DFT results

Calculations on an Al-on-Sc antisite defect (AlSc) in ScAl (Pm-3m, #221) with RPBE + defect scattering theory (remark: not checked against measurements; may not be converged with the cell's size) yield a residual resistivity per atomic percent in the dilute limit of 7.73 μΩ cm per at.%.
With harmonic transition-state theory on RPBE//rev-vdW-DF2, we obtain for the reaction Rh(CH2CHCHCH2)(Cp)* → Rh(Cp)* + CH2CHCHCH2* on Rh(211) (remark: DFT didn't follow the whole path) a log10 of the forward rate constant in s⁻¹ at 200 °C of 12.7, a log10 of the forward rate constant in s⁻¹ at 300 °C of 12.7, a log10 of the forward rate constant in s⁻¹ at 400 °C of 12.8, a log10 of the backward rate constant in site⁻¹ s⁻¹ at 300 °C and unit coverages of -2.0 and a log10 of the reaction probability per gas-surface collision at 300 °C of 0.0.